Calculated properties

We ran PBEsol on rescaled r²SCAN geometries on a free-standing 0.95 nm diameter [001] nanowire of PtSi (Pnma) (28-atom Pt14Si14 repeat unit) (remark: not checked against measurements; partly reconstructed from the ideal cut) and found that its energy per atom relative to the bulk crystal at 0 K is 0.737 eV atom⁻¹ and its excess energy per unit nominal surface area at 0 K is 1.87 J/m².

We ran DFT-r2SCAN on a free-standing 0.42 nm diameter [100] nanowire of Nb3Al (Pm-3n) (4 atoms per repeat, as AlNb3) (remark: not checked against measurements) and found that its energy per atom relative to the bulk crystal at 0 K is 2.756 eV atom⁻¹ and its excess energy per unit nominal surface area at 0 K is 2.60 J/m².

When a free-standing 0.56 nm diameter [10-10] nanowire of Re (P6_3/mmc) (8-atom repeat unit) is calculated with PBEsol on rescaled r²SCAN geometries (remark: not checked against measurements), the energy per atom relative to the bulk crystal at 0 K is 2.411 eV atom⁻¹ and the excess energy per unit nominal surface area at 0 K is 3.70 J/m².

When a free-standing 1.03 nm thick (100) film of Ta2Si (I4/mcm) (10 atomic layers, both faces Si-terminated) is calculated with PBEsol on rescaled r²SCAN geometries (remark: not checked against measurements), the E − E_bulk per atom (0 K, μ of excess atoms set to that of diamond-cubic Si) is 0.437 eV atom⁻¹ and the E_excess/A_nominal at 0 K (surplus atoms vs. diamond Si) is 2.26 J/m².

When a free-standing 0.46 nm diameter [110] nanowire of Ni (Fm-3m) (4 atoms per repeat) is calculated with r²SCAN on rescaled PBEsol geometries (remark: not checked against measurements), the energy per atom relative to the bulk crystal at 0 K is 1.377 eV atom⁻¹ and the excess energy per unit nominal surface area at 0 K is 2.45 J/m².

We ran RPBE on rescaled r²SCAN geometries on a free-standing 0.61 nm diameter [010] nanowire of Ru2Si (Pnma) (9-atom Ru6Si3 repeat unit) (remark: not checked against measurements) and found that its energy per atom relative to the bulk crystal at 0 K is 1.263 eV atom⁻¹ and its excess energy per unit nominal surface area at 0 K is 2.32 J/m².

We ran PBEsol on rescaled r²SCAN geometries on a free-standing 1.7 nm thick (110) film of AuAl2 (Fm-3m) (number of atomic layers N = 8) (remark: not checked against measurements) and found that its energy per atom relative to the bulk crystal at 0 K is 0.177 eV atom⁻¹ and its excess energy per unit nominal surface area at 0 K is 1.34 J/m².

We ran PBEsol on rescaled r²SCAN geometries on a free-standing 1.06 nm thick (110) film of OsAl (Pm-3m) (5 atomic layers) (remark: not checked against measurements) and found that its energy per atom relative to the bulk crystal at 0 K is 0.427 eV atom⁻¹ and its excess energy per unit nominal surface area at 0 K is 2.70 J/m².

When a free-standing 1.54 nm diameter [110] nanowire of Ta (Im-3m) (48-atom repeat unit) is calculated with DFT-r2SCAN (remark: not checked against measurements; magnetic here, unlike the bulk, perhaps spuriously), the energy per atom relative to the bulk crystal at 0 K is 0.839 eV atom⁻¹ and the excess energy per unit nominal surface area at 0 K is 2.85 J/m².

When a free-standing 1 nm thick (11-20) film of Ni2Al3 (P-3m1) (number of atomic layers N = 5) is calculated with PBEsol on rescaled r²SCAN geometries (remark: not checked against measurements), the energy per atom relative to the bulk crystal at 0 K is 0.316 eV atom⁻¹ and the excess energy per unit nominal surface area at 0 K is 1.88 J/m².

We ran RPBE on rescaled r²SCAN geometries on a free-standing 1.96 nm thick (0001) film of Ta2N (P-3m1) (slab of 12 atomic layers cleaved to leave Ta 1.26 Å above the underlying N plane on each face) (remark: not checked against measurements) and found that its energy per atom relative to the bulk crystal at 0 K is 0.243 eV atom⁻¹ and its excess energy per unit nominal surface area at 0 K is 2.80 J/m².

When a free-standing 0.83 nm thick (110) film of OsSi (Pm-3m) (number of atomic layers N = 4) is calculated with DFT-r2SCAN (remark: not checked against measurements), the energy per atom relative to the bulk crystal at 0 K is 0.357 eV atom⁻¹ and the excess energy per unit nominal surface area at 0 K is 1.87 J/m².

We ran RPBE on rescaled r²SCAN geometries on a free-standing 0.62 nm diameter [100] nanowire of TaC (Fm-3m) (12-atom Ta6C6 repeat unit) (remark: not checked against measurements) and found that its energy per atom relative to the bulk crystal at 0 K is 0.947 eV atom⁻¹ and its excess energy per unit nominal surface area at 0 K is 2.07 J/m².

When a free-standing 1.43 nm thick (11-20) film of Cu2Al3 (P-3m1) (number of atomic layers N = 7) is calculated with RPBE on rescaled r²SCAN geometries (remark: not checked against measurements), the energy per atom relative to the bulk crystal at 0 K is 0.107 eV atom⁻¹ and the excess energy per unit nominal surface area at 0 K is 0.81 J/m².

When a free-standing 1.83 nm thick (100) film of Al2Sc (Fd-3m) (19-layer slab, Al-terminated on both sides) is calculated with RPBE on rescaled r²SCAN geometries (remark: not checked against measurements), the per-atom excess energy E_exc vs. bulk (0 K, extra atoms vs. Al metal) is 0.150 eV atom⁻¹ and the surface energy per nominal area at 0 K (excess atoms referenced to Al metal) is 1.19 J/m².

When a free-standing 1.69 nm diameter [100] nanowire of RhSi (P2_13) (82-atom Rh41Si41 repeat unit) is calculated with DFT-r2SCAN (remark: not checked against measurements; partly reconstructed from the ideal cut), the energy per atom relative to the bulk crystal at 0 K is 0.337 eV atom⁻¹ and the excess energy per unit nominal surface area at 0 K is 1.78 J/m².

When a free-standing 0.83 nm thick (110) film of HfSi2 (Cmcm) (14 atomic planes, both surfaces truncated at the Si plane 0.38 Å above the next Si plane) is calculated with DFT-r2SCAN (remark: not checked against measurements), the E − E_bulk per atom (0 K, μ of excess atoms set to that of diamond-cubic Si) is 0.423 eV atom⁻¹ and the E_excess/A_nominal at 0 K (surplus atoms vs. diamond Si) is 1.74 J/m².

We ran DFT-r2SCAN on a free-standing 2.15 nm diameter [111] nanowire of Al3Sc (Pm-3m) (151-atom Al113Sc38 repeat unit) (remark: not checked against measurements) and found that its per-atom excess energy E_exc vs. bulk (0 K, extra atoms vs. Sc metal) is 0.323 eV atom⁻¹ and its surface energy per nominal area at 0 K (excess atoms referenced to Sc metal) is 1.63 J/m².

We ran r²SCAN on rescaled PBEsol geometries on a free-standing 1.34 nm diameter [0001] nanowire of Co (P6_3/mmc) (54-atom repeat unit) (remark: not checked against measurements) and found that its energy per atom relative to the bulk crystal at 0 K is 0.495 eV atom⁻¹ and its excess energy per unit nominal surface area at 0 K is 2.52 J/m².

We ran DFT-r2SCAN on a free-standing 1.75 nm thick (0001) film of TaSi2 (P6222) (8 atomic layers) (remark: not checked against measurements) and found that its energy per atom relative to the bulk crystal at 0 K is 0.257 eV atom⁻¹ and its excess energy per unit nominal surface area at 0 K is 2.49 J/m².

When a free-standing 0.46 nm diameter [100] nanowire of Nb (Im-3m) (3-atom repeat unit) is calculated with DFT-r2SCAN (remark: not checked against measurements; magnetic here, unlike the bulk, perhaps spuriously), the energy per atom relative to the bulk crystal at 0 K is 2.553 eV atom⁻¹ and the excess energy per unit nominal surface area at 0 K is 2.56 J/m².

When a free-standing 0.24 nm thick (110) film of ScAl (Pm-3m) (1-atom-thick layer) is calculated with DFT-r2SCAN (remark: not checked against measurements; the relaxation wasn't fully converged; magnetic here, unlike the bulk, perhaps spuriously), the energy per atom relative to the bulk crystal at 0 K is 1.398 eV atom⁻¹ and the excess energy per unit nominal surface area at 0 K is 1.39 J/m².

When a free-standing 1.09 nm thick (110) film of Ru2Al3 (I4/mmm) (number of atomic layers N = 5) is calculated with RPBE on rescaled r²SCAN geometries (remark: not checked against measurements), the energy per atom relative to the bulk crystal at 0 K is 0.295 eV atom⁻¹ and the excess energy per unit nominal surface area at 0 K is 1.86 J/m².